First-principles data

Crystal	Space group	Method	Enthalpy of formation [eV atom⁻¹]	experimental value
CrB-type ZrAl	Cmcm	r2SCAN	-0.52	formation enthalpy = -85 kJ/mol